Simulation summary

Q: What does rev-vdW-DF2 give for ordered GeS0.6Se1.4 (space group P3m1, no. 156) (on the lattice of Sn5S3Se7)?
A: The density of states within about 0.4 eV of the Fermi level is 0.446 states/eV per atom.